Computed values

DD-PBE0 on HSE06 geometries gives interstitial Ru in diamond cubic Si (Fd-3m) (charge -1, spin 1/2, about D2d symmetry, nucleus: Si with 4 Si at 2.31 to 2.38 Å and 1 Ru at 2.44 Å, 2.44 Å from the atom with the most spin, mean of 4 alike) a site spin magnetisation (Voronoi-cell integration) of 0.062 electrons.